First-principles data

r²SCAN run on Ac5Am (Cmmm) finished: mean net atomic charge of Ac from Bader analysis = 0.04 e, mean net atomic charge of Am from Bader analysis = -0.18 e
r²SCAN run on ZrRhAs (F-43m) finished: mean net atomic charge of Zr from Bader analysis = 1.71 e, mean net atomic charge of Rh from Bader analysis = -1.01 e, mean net atomic charge of As from Bader analysis = -0.70 e
r²SCAN run on Ni₃P (Pnma) finished: mean net atomic charge of Ni from Bader analysis = 0.14 e, mean net atomic charge of P from Bader analysis = -0.43 e
r²SCAN run on NaMnPaS₄ (Imma) finished: mean net atomic charge of Na from Bader analysis = 0.86 e, mean net atomic charge of Mn from Bader analysis = 1.30 e, mean net atomic charge of Pa from Bader analysis = 2.36 e, mean net atomic charge of S from Bader analysis = -1.13 e